First-principles data

Calculations on interstitial H next to interstitial N in monoclinic HfO2 (P21/c) (in its lowest form at each charge) with DFT-HSE06 (remark: the pair may not be bound; not checked against measurements) yield a relaxation volume (charge +3, Fermi level at the valence band top) of 7.9 Å³ and a relaxation volume (charge +3, Fermi level at the conduction band bottom) of 8.1 Å³.
Calculations on Mo(C6H6)2 adsorbed on Mo(110) precovered with 4.6 H per nm² (1.75 nm² cell) with rev-vdW-DF2 yield a shortest bond from adsorbate C to surface Mo of 2.27 Å, a longest Mo-C bond length within the adsorbate of 2.50 Å and a longest C-C bond length within the adsorbate of 1.49 Å.
With HSE06 on r²SCAN geometries, we obtain for an O atom (bonded to 1 In, 2 Ga and 1 Zn; to 1 In, 1 Ga and 1 Zn without the defect; 2.70 Å from the defect) at interstitial H (charge -1; as H on metal; nearest metals Zn at 1.7 Å, Zn at 1.7 Å, In at 3.0 Å, In at 3.2 Å and Ga at 3.3 Å) in amorphous 3:1:2 indium-gallium-zinc oxide (remark: such values missed their lab check; a learned potential made the glass; the structure isn't a minimum in HSE06; usually not the lowest form at this charge; includes a lasting rearrangement of the glass) a quadrupole coupling C_Q of ¹⁷O of -4.51 MHz.
With ωB97M-V//r²SCAN+rVV10, we obtain for the reaction Al* + 3 F* + 3 Hacac(g) → Al vacancy + Al(acac)3(g) + 3 HF(g) at a top Al atom (originally bonded to 3 F and 3 O) on fluorinated alpha-Al$_2$O$_3$(0001), 10.2 F/nm² (rebuilt surface structure, A$_{cell}$ = 1.37 nm²) (remark: r2SCAN+rVV10 missed its lab check on which materials etch; the starting site has a lower form; the surface has many rebuilt forms, and lower ones may exist) an overall reaction energy per atom removed of 3.24 eV.
Calculations on an isolated pair of neutral K and Y atoms (lowest electronic state found) with scalar-relativistic r²SCAN yield an energy of the next electron configuration found above the lowest (1.2 Å apart) of 0.44 eV, an energy of the next electron configuration found above the lowest (1.3 Å apart) of 0.16 eV, an energy of the next electron configuration found above the lowest (1.4 Å apart) of 0.01 eV, an energy of the next electron configuration found above the lowest (1.5 Å apart) of 0.20 eV, an energy of the next electron configuration found above the lowest (1.6 Å apart) of 0.01 eV and an energy of the next electron configuration found above the lowest (1.8 Å apart) of 0.11 eV.
Calculations on NbVP (Pnma) (r2SCAN structure, axes b < a < c) with DFT-r2SCAN yield a ballistic conductance per area (across the (111) plane) of 0.636 ×10¹⁵ S/m².
With rev-vdW-DF2, we obtain for the decomposition of adsorbed SiCl$_3$N(C(CH$_3$)(NCH$_3$))(CH$_3$) to adsorbed SiCl$_2$N(C(CH$_3$)(NCH$_3$))(CH$_3$) and adsorbed Cl over the Co/Si-terminated (100) surface of CoSi (remark: this method missed its lab check; a lower, chelated state may have been missed; DFT didn't follow the whole path) an activation barrier from the adsorbed reactant of 0.20 eV.
With dielectric-dependent range-separated hybrid r²SCAN, we obtain for iodine ad-atom on a single freestanding sheet of 2H-phase WSe$_2$ (remark: such values missed their lab check) a transition level above valence band (+1/0) of -0.02 eV, a transition level below conduction band (+1/0) of 2.60 eV, a transition level relative to the vacuum level (+1/0) of -5.79 eV, a transition level above valence band (0/-1) of 1.35 eV, a transition level below conduction band (0/-1) of 1.23 eV and a transition level relative to the vacuum level (0/-1) of -4.42 eV.